Calculated properties

With RPBE on r2SCAN geometries, we obtain for vacancy-mediated migration of osmium in RhSi (space group Pnma) (on Rh's site, paired with a vacancy of Rh, axes b < a < c) (remark: not checked against measurements; activation energies built on it missed their lab check) a migration energy along [010] of 3.01 eV, an in-plane (001) migration barrier, upper bound of 3.11 eV, an upper limit on the migration energy for diffusion in all three dimensions of 3.87 eV and a highest transition-state energy among the impurity hops, referenced to the ground-state impurity–vacancy complex of 3.01 eV.